1. amorphous Al2O3, reaction Al-O + H2O → Al-OH + H-O of one molecule with one Al-O bond, at one 1.72 Å bond picked for a low transition state, with the attacked Al bonded to 4 O, and the leaving O to 3 Al at angles of 127° and 148° to the bond: r²SCAN+rVV10 (remark: a learned potential made the glass; other bonds change too; the attacked bond doesn't fully break; includes a lasting rearrangement of the glass; a higher saddle may lie on the way) ΔE_ZPE at the TS (vs. free gas + empty glass) 0.04 eV
2. SiOCN glass (H atomic fraction 11%, model stoichiometry Si40O40N18C10H14), reaction Si-C + H2 → Si-H + H-C of one molecule with one Si-C bond, at one 1.98 Å bond picked for a low product, with the attacked Si bonded to 3 O and 1 C, and the leaving C to 2 H and 2 Si at angles of 101°, 102° and 140° to the bond: r²SCAN+rVV10 (remark: the glass is a bond-switching model; other bonds change too) ΔE_ZPE at the TS (vs. free gas + empty glass) 0.13 eV
3. SiBCN glass (H atomic fraction 8%, model stoichiometry Si28B24N54C8H10), reaction B-N + HF → B-F + H-N of one molecule with one B-N bond, at one 1.46 Å bond picked as typical, with the attacked B bonded to 3 N, and the leaving N to 1 B and 2 Si at angles of 81° and 83° to the bond: r²SCAN+rVV10 (remark: the glass is a bond-switching model; this glass's gap and easiest reactions may be those of defects; the highest of 2 saddles; a higher saddle may lie on the way) ΔE_ZPE at the TS (vs. free gas + empty glass) 0.02 eV
4. amorphous phase of SrTiO3, reaction Ti-O + H2O → Ti-OH + H-O of one molecule with one Ti-O bond, at one 1.78 Å bond picked as typical, with the attacked Ti bonded to 4 O, and the leaving O to 1 Ti and 3 Sr at angles of 99°, 108° and 133° to the bond: r²SCAN+rVV10 (remark: a learned potential made the glass; other bonds change too; the attacked bond doesn't fully break) ΔE_ZPE at the TS (vs. free gas + empty glass) 0.04 eV, zero-point energy correction to the reaction energy (relative to the free gas and the empty glass) 0.08 eV
5. α-cristobalite SiO2(101) with single silanols (one OH per surface Si) at 4.9 per nm², reaction O-Zr(C5H5)(NMe2)2* + O3 → O-Zr(NMe2)2(C5H5O3)* (oxidant's insertion; following O-H* + ZrCp(NMe2)3 → O-Zr(C5H5)(NMe2)2* + HNMe2; the grafted Zr is bonded to one O of the surface), 1.63 nm² cell: r²SCAN+rVV10 zero-point vibrational contribution to the energy of the activated complex, relative to the separated reactants 0.03 eV, ΔZPE of reaction (separated reactants → product) 0.11 eV
6. amorphous phase of As2Se3, reaction As-Se + H2O → As-OH + H-Se of one molecule with one As-Se bond, at one 2.5 Å bond picked as typical, with the attacked As bonded to 3 Se, and the leaving Se to 2 As at an angle of 88° to the bond: r²SCAN+rVV10 (remark: a learned potential made the glass; the attacked bond doesn't fully break) ΔE_ZPE at the TS (vs. free gas + empty glass) -0.07 eV, zero-point energy correction to the reaction energy (relative to the free gas and the empty glass) -0.02 eV
7. amorphous phase of Si3N4, reaction Si-N + H2S → Si-SH + H-N of one molecule with one Si-N bond, at one 1.74 Å bond picked as typical, with the attacked Si bonded to 4 N, and the leaving N to 3 Si at angles of 109° and 130° to the bond: r²SCAN+rVV10 (remark: a learned potential made the glass; other bonds change too; the attacked bond doesn't fully break) ΔE_ZPE at the TS (vs. free gas + empty glass) 0.05 eV, zero-point energy correction to the reaction energy (relative to the free gas and the empty glass) 0.20 eV
8. amorphous phase of Hf2Si2O5N2, reaction Hf-N + H2O → Hf-OH + H-N of one molecule with one Hf-N bond, at one 2.17 Å bond picked as typical, with the attacked Hf bonded to 3 N and 5 O, and the leaving N to 1 Si and 3 Hf at angles of 90°, 109° and 125° to the bond: r²SCAN+rVV10 (remark: a learned potential made the glass; other bonds change too; the attacked bond doesn't fully break; a higher saddle may lie on the way) ΔE_ZPE at the TS (vs. free gas + empty glass) -0.01 eV
9. amorphous hydrogenated silicon with 10 at.% hydrogen content (simulated as H12Si108), reaction Si-Si + H2O → Si-OH + H-Si of one molecule with one Si-Si bond, at one 2.34 Å bond picked as typical, with the attacked Si bonded to 4 Si, and the leaving Si to 4 Si at angles of 106°, 106° and 109° to the bond: r²SCAN+rVV10 (remark: a learned potential made the glass; other bonds change too; some cells of the glass have a lower form; the highest of 2 saddles; a higher saddle may lie on the way) ΔE_ZPE at the TS (vs. free gas + empty glass) -0.10 eV
10. a-SiCN:H with 39 at.% H (modeled as Si36N22C28H54), reaction Si-C + HCl → Si-Cl + H-C of one molecule with one Si-C bond, at one 1.92 Å bond picked for a low transition state, with the attacked Si bonded to 2 N and 2 C, and the leaving C to 1 H and 3 Si at angles of 93°, 102° and 146° to the bond: r²SCAN+rVV10 (remark: the glass is a bond-switching model; the highest of 2 saddles; rough, as the saddle's unstable mode wasn't resolved) ΔE_ZPE at the TS (vs. free gas + empty glass) 0.07 eV
11. amorphous Ta2O5 with 4.7×10¹⁴ OH/cm², reaction O-H* + RuCp2 → O-Ru(C5H5)* + CpH (RuCp2 = bis(cyclopentadienyl)ruthenium), 1.27 nm² cell: r²SCAN+rVV10 (remark: one patch of a glass that a learned potential made; the slab has a lower form) zero-point energy of the transition state less that of the separated reactants 0.01 eV
12. porous organosilicate glass (SiCOH) with two methyl groups to three Si (modelled as Si27C18O45H54), reaction Si-O + HBr → Si-Br + H-O of one molecule with one Si-O bond, at one 1.64 Å bond picked for a low transition state, with the attacked Si bonded to 3 O and 1 C, and the leaving O to 2 Si at an angle of 128° to the bond: r²SCAN+rVV10 (remark: the glass is a bond-switching model; rough, as the saddle's unstable mode wasn't resolved) ΔE_ZPE at the TS (vs. free gas + empty glass) 0.11 eV